Computed values

compound, symmetry, case, method, remark, surface energy γ [J/m2]
Hf2Re(041) slab, Cmcm, -, r2SCAN meta-GGA, -, 2.27
P2O5(100) slab, P4_12_12, -, r2SCAN meta-GGA, -, 0.37
NaLi3WO5(001) slab, P-1, -, r2SCAN meta-GGA, -, 0.63
TiWFe4Al2, I41/amd, "(103) surface, no spin", r2SCAN meta-GGA, -, 3.46
TlMg13Te7Se7(10-17) slab, R3, -, r2SCAN meta-GGA, may be polar, 0.46
half-Heusler ScNiSb, F-43m, "(100) surface, no spin", r²SCAN+rVV10, -, 1.77
LiLuHf4Zr15O39(100) slab, P1, -, r2SCAN meta-GGA, -, 1.29
GeS2(130) slab, Ibam, -, r²SCAN+rVV10, -, 0.13
Zr2GaSb3(001) slab, P-4m2, -, r2SCAN meta-GGA, -, 0.78
eta-TiNi3(10-10) slab, -, ISPIN = 1, r²SCAN+rVV10, -, 2.98
KNbTe2(0001) slab, P31m, -, r²SCAN+rVV10, may be polar, 0.54
CuScO3(111) slab, Pnma, -, r2SCAN meta-GGA, may be polar, 1.50